| Crystal | Space group | Theory | Least principal strain coefficient in a field along the polar axis [pC/N] | Largest coupling of a shear thickness vibration [%] | Largest transverse coefficient e31,f of a clamped film [C/m²] | Largest harvesting figure e31,f²/ε [GPa] |
|---|---|---|---|---|---|---|
| CuAlP$_{2}$S$_{6}$ | #146 | r2SCAN+rVV10 | -0.4 | 0.8 | 0.24 | 0.6 |
| Cu$_{2}$MgSiSe$_{4}$ | #31 | DFT (r2SCAN) | -1.7 | 0.7 | 0.20 | 0.5 |